[PBE0-D3(BJ)//ωB97X-D3(BJ)] the gas-phase reaction Ru(C6H6)(chd) + Si(O)(OSiH3)3 → Ru(cyclo[CH2CHCHCHCHCH])(C6H6) + Si(OH)(OSiH3)3, second reactant: a molecular model of a non-bridging oxygen, which is an Si-O radical; surface modeled: silica; chd: 1,3-cyclohexadiene (remark: not checked against measurements): reaction enthalpy ΔHr (298 K) = -146.5 kJ/mol